Computed values

A free-standing 2D crystal of HfSn4SSe9 [Cm, monoclinic] (1-layer-thick film) was studied in HSE06+D3 (remark: doubtful), where its electron affinity equals 5.35 eV.